First-principles data

[r2SCAN] anosovite-type Ta3N5, rhodium replacing tantalum (RhTa), site 8f (6 × N, mean bond length 2.09 Å) (remark: this charge state isn't settled): QTAIM charge of the Rh atom with the defect in the -2 charge state = 1.09 e
[r2SCAN] rhombohedral LaAlO3, rhodium replacing lanthanum (RhLa) (remark: this charge state isn't settled): QTAIM charge of the Rh atom with the defect in the +3 charge state = 1.74 e